First-principles data

Q: What does r2SCAN give for LiNaFr$_2$Se$_2$ in P-4m2 (uniaxially strained by +3% along [100], zero transverse strain)?
A: The median optical excitation energy is 5.880 eV, the strain energy E$_s$ is 3.071 meV atom⁻¹ and the σ (uniaxial, tension positive) is 0.943 GPa.

Task: estimate the PBEsol result for BaGeAs$_2$O$_8$ in C2/m (+1.6% equibiaxial strain in (001), other strain components zero).
Answer: median optical excitation energy 9.290 eV, strain energy E$_s$ 3.834 meV atom⁻¹ and mean in-plane normal stress in the tension-positive convention 3.069 GPa

Task: estimate the r2SCAN-L result for ordered Si$_{0.5}$Ge$_{0.5}$ in P-4m2 (+1.5% equibiaxial strain in (100), other strain components zero).
Answer: median optical excitation energy 3.636 eV, strain energy E$_s$ 5.845 meV atom⁻¹ and mean in-plane normal stress in the tension-positive convention 3.127 GPa

Task: estimate the HSE06+BSE result for AlBiCl$_6$ in R-3.
Answer: median optical excitation energy 6.216 eV

Task: estimate the LAK result for Rb2Ag2ZrSe4 in C222 (at 4 GPa).
Answer: median optical excitation energy 5.628 eV

Task: estimate the PBEsol result for Au2HfSSe2 in C2/m.
Answer: median optical excitation energy 3.067 eV

Q: What does r2SCAN+rVV10 give for InSbSSe$_2$ in P3m1 (+0.5% uniaxial deformation along [11-20])?
A: The median optical excitation energy is 3.416 eV.

Q: What does PBEsol give for Al5P2As3 in I-4m2 (at 1 GPa)?
A: The median optical excitation energy is 4.484 eV.

Task: estimate the r2SCAN result for Cu$_2$KCsC$_4$ in P4/mmm.
Answer: median optical excitation energy 4.475 eV

Task: estimate the MS1 result for AlSeCl in Pmmn.
Answer: median optical excitation energy 7.491 eV

Q: What does PBEsol give for AgScKFrCl$_6$ in F-43m?
A: The median optical excitation energy is 8.349 eV.

Task: estimate the PBEsol result for ZnMgGeO$_4$ in Cm.
Answer: median optical excitation energy 9.001 eV